First-principles data

P_Ta defect at a depth of 0.6 Å in N-terminated ε-TaN(10-11), P relaxes off the site | rev-vdW-DF2 | d<sub>min</sub>(P–Ta): 2.48 Å